DFT results

With GGA-PBEsol, we obtain for Ga5P2AsBi2 (C2, no. 5) a shear modulus (Hill average) of 35.32 GPa, a Young's modulus (Hill average) of 88.52 GPa, a Poisson's ratio (Hill average) of 0.253, a longitudinal speed of sound in a polycrystal of 4.187 km/s, a transverse speed of sound in a polycrystal of 2.408 km/s and an elastic Debye temperature of 273.6 K.
Calculations on BiAuOSe (Cmme) with HSE yield a computed smallest direct gap of 0.901 eV.
Calculations on Li2SrSe2 (P-3m1, no. 164) with r²SCAN yield a computed smallest direct gap of 3.849 eV.
Calculations on KRbLaYTe3S (Pm) with HISS yield a computed band gap of 2.48 eV.
Calculations on ordered Sc0.5Al0.5N (P4/mmm, no. 123) (biaxial ε∥ = +1.2%, (001) plane) with r²SCAN yield an energy relative to the unstrained cell of 3.770 meV/atom and a mean in-plane stress, positive in tension of 5.140 GPa.
With MACE-MPA-0 (machine-learned potential), we obtain for Ba3SrTaNbS9 (P3m1, no. 156) a formation energy of -1.50 eV per atom.
Calculations on SrMg2TeO6 (R-3, no. 148) with GGA-PBEsol yield a lowest optical phonon at the zone centre (negative if imaginary) of 104.5 cm⁻¹, a mean electronic relative permittivity of 3.484 and a long-wavelength refractive index (mean over directions) of 1.867.
With r²SCAN, we obtain for CaTlSeI (R3m, no. 160) a mean electron effective mass of 1.27 electron masses.
Calculations on titanium ditelluride (Fd-3m, no. 227) with vdW-DF2 yield a density of states within about 0.4 eV of the Fermi level of 0.663 states/eV per atom.
With LDA, we obtain for Cu2CdTiS4 (I-42m, no. 121) (-0.5% [100] uniaxial strain) a computed band gap of 0.62 eV.
Calculations on PbSc2HfO6 (R3) with MACE-MPA-0 (machine-learned potential) yield a volume of 13.4 Å³ per atom.
Calculations on MoV2C2 (R-3m, no. 166) with AM05 yield a density of states within about 0.2 eV of the Fermi level of 0.753 states/eV per atom.